Computed values

- Cs2In2Bi2O [C2/m, monoclinic]: r2SCAN shifted to the HSE06 gap + spin-orbit coupling refractive index at long wavelengths 3.38, electronic permittivity 11.4, refractive index at 589 nm 3.08, birefringence at long wavelengths 1.244, birefringence at 589 nm 0.519, onset of direct absorption at 1 per μm 0.43 eV
- Y3NiPd [C2/m]: r²SCAN mean Bader charge (Y) 1.32 e, mean Bader charge (Ni) -1.96 e, mean Bader charge (Pd) -1.99 e